Computed values

Ag2O [R-3m], +3.6% biaxial strain in the (0001) plane by vdW-DF2 -> density of electronic states g(E) within roughly 0.2 eV on either side of the Fermi level 0.711 states/eV per atom, E_strained − E_unstrained 4.509 meV per atom, average in-plane stress (tensile positive) 1.387 GPa
orthorhombic Zr3Rh2PdAlIn2 [No. 38] by BEEF-vdW -> density of electronic states g(E) within roughly 0.2 eV on either side of the Fermi level 0.545 states/eV per atom
tetragonal Ti2Co2Cu2PbAl [No. 115], using the Ti2Co2Cu2GaAl cell parameters by PBEsol -> density of electronic states g(E) within roughly 0.2 eV on either side of the Fermi level 0.579 states/eV per atom
tetragonal IrCo8 [No. 139], at 16 GPa by r2SCAN -> density of electronic states g(E) within roughly 0.2 eV on either side of the Fermi level 0.795 states/eV per atom, DOS spin polarization near EF -69.35 %, maximum site-projected spin moment 1.950 μ_B
orthorhombic Hf3Nb3Pt2 [No. 25], -4.5% strain along the [010] axis, no transverse cell relaxation by PBEsol -> density of electronic states g(E) within roughly 0.2 eV on either side of the Fermi level 0.623 states/eV per atom, E_strained − E_unstrained 44.02 meV per atom, stress along the uniaxial loading direction (positive for tension) -18.71 GPa
HfTiZr4Si4 [P4/m], +1% biaxial strain in the (001) plane by MGGAC -> density of electronic states g(E) within roughly 0.2 eV on either side of the Fermi level 0.751 states/eV per atom
3R-Nb2CS2, -0.8% axial strain in the [11-20] direction by vdW-DF2 -> density of electronic states g(E) within roughly 0.2 eV on either side of the Fermi level 0.332 states/eV per atom
hexagonal LaAuAl [No. 187] by PBEsol -> density of electronic states g(E) within roughly 0.2 eV on either side of the Fermi level 0.954 states/eV per atom, average electron speed at the Fermi level 3.310 10⁵ m/s
trigonal LiHf2Cl6 [No. 162], at 1.5 GPa by OFR2 -> density of electronic states g(E) within roughly 0.2 eV on either side of the Fermi level 0.763 states/eV per atom
Y4Zn3Ga [R-3m] by r2SCAN -> density of electronic states g(E) within roughly 0.2 eV on either side of the Fermi level 0.766 states/eV per atom
tetragonal BaNiIrSi2 [No. 119] by LDA -> density of electronic states g(E) within roughly 0.2 eV on either side of the Fermi level 0.575 states/eV per atom
tetragonal Ru2Co2Ag [No. 107], using the Ru2Co2Cu cell parameters by rVV10 -> density of electronic states g(E) within roughly 0.2 eV on either side of the Fermi level 1.228 states/eV per atom, DOS spin polarization near EF 3.99 %, maximum site-projected spin moment 0.506 μ_B
orthorhombic WNb2Cr2N5 [No. 44] by HSE06 -> density of electronic states g(E) within roughly 0.2 eV on either side of the Fermi level 0.231 states/eV per atom, DOS spin polarization near EF -16.44 %, maximum site-projected spin moment 2.466 μ_B
ZrMoSnS6 [P3m1] by rev-vdW-DF2 -> density of electronic states g(E) within roughly 0.2 eV on either side of the Fermi level 0.233 states/eV per atom
monoclinic In4N2PSb [No. 8] by r²SCAN+rVV10 -> density of electronic states g(E) within roughly 0.2 eV on either side of the Fermi level 0.161 states/eV per atom
hexagonal FeIr3 [No. 194], using the WIr3 cell parameters by PBEsol+SOC -> density of electronic states g(E) within roughly 0.2 eV on either side of the Fermi level 1.237 states/eV per atom, maximum site-projected spin moment 2.635 μ_B, largest single-atom μ_orb (magnitude) 0.132 μ_B
Ag4TeSe5 [I4/m] by BEEF-vdW -> density of electronic states g(E) within roughly 0.2 eV on either side of the Fermi level 0.569 states/eV per atom
rhombohedral KReBr6 [No. 148] by OFR2 -> density of electronic states g(E) within roughly 0.2 eV on either side of the Fermi level 0.596 states/eV per atom, DOS spin polarization near EF 100 %, maximum site-projected spin moment 1.652 μ_B
monoclinic Sc2TaC2 [No. 15], (001)-plane biaxial strain: -2% by PBEsol -> density of electronic states g(E) within roughly 0.2 eV on either side of the Fermi level 0.399 states/eV per atom, E_strained − E_unstrained 12.26 meV per atom, average in-plane stress (tensile positive) -7.191 GPa
hexagonal La3Pt2CuIn3 [No. 189], applied [0001]–[1-100] shear of +1.5% by r²SCAN+D3(BJ)-ATM -> density of electronic states g(E) within roughly 0.2 eV on either side of the Fermi level 0.567 states/eV per atom, E_strained − E_unstrained 0.816 meV per atom, shear stress τ 0.739 GPa
rhombohedral Zr5Si4 [No. 166], (0001)-plane biaxial strain: +2.25% by r2SCAN -> density of electronic states g(E) within roughly 0.2 eV on either side of the Fermi level 0.355 states/eV per atom, average in-plane stress (tensile positive) 2.096 GPa
tetragonal Mn2Al [No. 139] by WC -> density of electronic states g(E) within roughly 0.2 eV on either side of the Fermi level 0.943 states/eV per atom, average electron speed at the Fermi level 2.128 10⁵ m/s
Sc2Al [P63/mmc], +1% biaxial strain in the (10-10) plane by PBEsol -> density of electronic states g(E) within roughly 0.2 eV on either side of the Fermi level 1.327 states/eV per atom, E_strained − E_unstrained 1.788 meV per atom, average in-plane stress (tensile positive) 1.403 GPa
monoclinic MgAl [No. 12], using the MgGa cell parameters by r2SCAN -> density of electronic states g(E) within roughly 0.2 eV on either side of the Fermi level 0.421 states/eV per atom